## TiFe2BaO6 in #12
r²SCAN+U results
D_calc: 4.99 g/cm3

## Mg3Y2P4 in #166
r²SCAN+rVV10 results
D_calc: 3.29 g/cm3
decomposition energy (negative if stable): 87 meV per atom
atomisation energy per atom: 4.35 eV atom⁻¹

## WVScO7 in #8
r²SCAN+rVV10 results
D_calc: 4.99 g/cm3
decomposition energy (negative if stable): 63 meV per atom
atomisation energy per atom: 6.53 eV atom⁻¹

## Ga5Ge2 in #123
DFT (r2SCAN) results
D_calc: 6.22 g/cm3
decomposition energy (negative if stable): 196 meV per atom
atomisation energy per atom: 2.94 eV atom⁻¹
DOS(EF): 0.39 per eV per atom

## MnNbSi in #189
DFT (r2SCAN) results
D_calc: 6.78 g/cm3
decomposition energy (negative if stable): 11 meV per atom
atomisation energy per atom: 5.38 eV atom⁻¹
DOS(EF): 0.56 per eV per atom

## HfMnLaO5 in #129
r²SCAN+U results
D_calc: 6.15 g/cm3
decomposition energy (negative if stable): 194 meV per atom

## YCu3O3 in P4/nmm
DFT (r2SCAN) results
D_calc: 6.30 g/cm3
decomposition energy (negative if stable): 209 meV per atom
atomisation energy per atom: 4.98 eV atom⁻¹
DOS(EF): 0.28 per eV per atom

## Ti2Hf5B2 in #59
DFT (r2SCAN) results
D_calc: 10.82 g/cm3
atomisation energy per atom: 6.32 eV atom⁻¹
DOS(EF): 0.54 per eV per atom

## CoO3CF in #2
r²SCAN+U+rVV10 results
D_calc: 3.20 g/cm3
decomposition energy (negative if stable): 164 meV per atom

## MnLi12O7 in #62
r²SCAN+U results
D_calc: 2.39 g/cm3
decomposition energy (negative if stable): 20 meV per atom

## BaAuGaSe3 in Pccn
DFT (r2SCAN) results
D_calc: 6.36 g/cm3
decomposition energy (negative if stable): 34 meV per atom
atomisation energy per atom: 3.79 eV atom⁻¹

## Hf3ScN5 in #55
DFT (r2SCAN) results
D_calc: 10.01 g/cm3
decomposition energy (negative if stable): 32 meV per atom
atomisation energy per atom: 7.14 eV atom⁻¹